With LDA, we obtain for K2Ag2GeSe4 (001) (Fddd) (t_film = 10.7 Å) (remark: doubtful: it includes the strain energy of another functional's geometry) a surface energy of 0.26 J/m².
Calculations on KLiZnTe2 (100) (C2/m) (t_film = 18.0 Å) with SCAN+rVV10 (remark: doubtful: it includes the strain energy of another functional's geometry) yield a surface energy of 0.41 J/m².
With r2SCAN, we obtain for the (100) surface of USiS (P4/nmm) (9.3 Å film) (remark: doubtful: it includes the strain energy of another functional's geometry) a surface energy of 1.29 J/m².
With MACE-MPA-0 (machine-learned potential), we obtain for NbCrP (10-10) (P-62m) (t_film = 5.5 Å) a surface energy of 2.16 J/m².
With WC, we obtain for the (110) surface of RhPSe (P213) (8.2 Å film) (remark: doubtful: it includes the strain energy of another functional's geometry) a surface energy of 1.92 J/m².
With r2SCAN+D3(BJ), we obtain for Y4SiAs2Se (100) (I-4m2) (t_film = 8.6 Å) (remark: doubtful: it includes the strain energy of another functional's geometry) a surface energy of 0.92 J/m².
With PET-OMat-S (machine-learned potential), we obtain for MgYCu2 (110) (Fm-3m) (t_film = 4.6 Å) a surface energy of 0.93 J/m².
Calculations on the (100) surface of IrAsTe (Pmn21) (9.8 Å film) with HSE06 (remark: doubtful: it includes the strain energy of another functional's geometry) yield a surface energy of 1.48 J/m².
With r2SCAN+SOC, we obtain for PtCuZn3 (001) (C2/c) (t_film = 6.5 Å) (remark: doubtful: it includes the strain energy of another functional's geometry) a surface energy of 1.14 J/m².
Calculations on the (110) surface of MgSc5Ni4 (P4/mmm) (8.9 Å film) with HISS (remark: doubtful: it includes the strain energy of another functional's geometry) yield a surface energy of 1.28 J/m².
Calculations on ZrS2 (100) (P21/m) (t_film = 14.4 Å) with HISS (remark: doubtful: it includes the strain energy of another functional's geometry) yield a surface energy of 0.22 J/m².
With r2SCAN, we obtain for the (100) surface of Sc2Pd3Au4 (C2/m) (8.6 Å film) a surface energy of 1.59 J/m².
With r2SCAN+SOC, we obtain for Zr4InGeN2 (11-20) (P-6m2) (t_film = 4.9 Å) (remark: doubtful: it includes the strain energy of another functional's geometry) a surface energy of 1.68 J/m².
Calculations on Co3PdNi6 (010) (P21/m) (t_film = 5.2 Å) with PBEsol yield a surface energy of 2.62 J/m².
Calculations on Ta2W3 (0001) (R-3m) (t_film = 13.9 Å) with PET-OMat-S (machine-learned potential) yield a surface energy of 3.67 J/m².
With HSE06, we obtain for the (001) surface of Au5Zn2Al2 (C2/m) (10.4 Å film) (remark: doubtful: it includes the strain energy of another functional's geometry) a surface energy of 0.65 J/m².